Computed values

Compound, Symmetry, Method, Worst-axis resistivity scaling figure of merit ρ0 × λ [×10⁻¹⁶ Ω m²]
Mn2Pt3Cu3, Pmmm, DFT-r2SCAN, 28.7